optB88-vdW//r2SCAN+rVV10 run on bare CoSi₂(111) slab with a Si-Co-Si top trilayer, reaction Ru(tmm)(CO)3 → Ru(tmm)(CO)2* + CO* (Ru(tmm)(CO)3 = tricarbonyl(trimethylenemethane)ruthenium) at a full inhibitor layer of (dimethylamino)trimethylsilane (bound by SiMe3(NMe2) → SiC5H14N* + H*; 2.7 per nm²), 1.10 nm² of surface per supercell (remark: not checked against measurements; a spectator ligand has slipped on or left its metal) finished: energy change of reaction from isolated reactants to adsorbed products = 1.79 eV